Computed values

Calculations on an O atom (bonded to 2 Ga and 1 Zn at 1.83 to 1.93 Å) in amorphous mixed oxide of indium, gallium and zinc in the atomic proportions 2:2:1 (pristine structure from quench run 6) with HSE06 on r²SCAN geometries (remark: such values missed their lab check; a learned potential made the glass) yield a ¹⁷O quadrupolar coupling constant C_Q of 5.99 MHz.